Computed values

According to r2SCAN+rVV10, a hexagonal thallium bismuth telluride TlBiTe2(10-10) slab in P63/mmc, #194 has a surface energy of 0.39 J/m2.
According to r2SCAN+rVV10, a cubic CdIn6Sb4Se4(100) slab in F-43m, #216 has a surface energy of 0.52 J/m2.